{"formula": "AgAsO2", "sg": "C2, No. 5", "case": "under uniaxial strain of +1.5% in the [001] direction, other dimensions fixed", "xc": "DFT (PBEsol)", "remark": "without LO-TO splitting", "highest phonon wavenumber at q = 0 (without LO–TO splitting) [cm^-1]": 735}
{"formula": "SnSi2O6", "sg": "C222, No. 21", "case": "under 3 GPa", "xc": "rigid-ion Morse (force field)", "volume [Å³ per atom]": 16}
{"formula": "Ba2TiRuO6", "sg": "P4/mmm", "case": "-1.5% biaxial strain in the (001) plane, other dimensions held", "xc": "TPSS", "remark": "doubtful", "maximum site-projected spin moment [μB]": 0.655}
{"formula": "PbFCl-type SrFCl", "xc": "GW (G0W0 from PBE)", "calculated E_g [eV]": 8.7}
{"formula": "LiSbWO6", "sg": "Imma, No. 74", "xc": "DFT-LDA", "calculated E_g [eV]": 2.8}
{"formula": "rutile TiO2", "sg": "P42/mnm, No. 136", "case": "biaxially strained by +0.5% in the (001) plane", "xc": "AM05", "lowest zone-center optical phonon frequency (negative if imaginary) [cm^-1]": -73.78}
{"formula": "Sn4S5Se3", "case": "free-standing 2D crystal, uniaxial strain of -1% in the sheet plane, transverse to the shortest primitive vector", "xc": "PW91", "remark": "doubtful", "E_vac − E_VBM [eV]": 6.1}
{"formula": "SnPbGeSe4", "case": "free-standing 2D crystal", "xc": "DFT (PBEsol)", "mean nearest-neighbour distance [angstrom]": 2.724, "vertical distance between the top and bottom atoms [angstrom]": 10.46, "lattice constant a [angstrom]": 3.935, "mean first-shell distance at the Se site [angstrom]": 2.772}
{"formula": "frankdicksonite (BaF2)", "xc": "r2SCAN+D3(BJ)", "electron band mass [mₑ]": 0.50}
{"formula": "Cd3SeTe2", "sg": "P3m1, No. 156", "case": "+2% [0001] uniaxial strain", "xc": "r2SCAN meta-GGA", "mean transverse strain ε_trans [%]": -0.602}
{"formula": "lead magnesium oxide Pb3MgO4", "sg": "P4/mmm, No. 123", "xc": "DFT-LDA", "lowest zone-center optical phonon frequency (negative if imaginary) [cm^-1]": -348.7}
{"formula": "chromium selenide CrSe2", "case": "free-standing 2D crystal", "xc": "HSEsol", "net magnetization [Bohr magnetons per atom]": 0.8}